Q: What does GGA-PBEsol give for KIrTe2 in P-3m1 (remark: doubtful)?
A: The static dielectric constant is 14.

Q: What does GGA-PBEsol give for SrSbBiO6 in P312 (+3% uniaxial deformation along [11-20], cell otherwise fixed)?
A: The static dielectric constant is 11.

Task: estimate the GGA-PBEsol result for ilmenite-type ZnTiO3 (+1.2% (0001) biaxial strain).
Answer: static dielectric constant 28
When unstrained ZnTiO3 (R-3) is measured, the static permittivity is 19 (ceramic, at 10 GHz).

Q: What does GGA-PBEsol give for α-PbO2-type SnO2 in Pbcn (+5.4% shear strain between [010] and [100]) (remark: doubtful)?
A: The static dielectric constant is 13.
As measured, unstrained SnO2 (cassiterite, P42/mnm) has a static permittivity of 14 (natural mineral, dielectric-liquid separation method).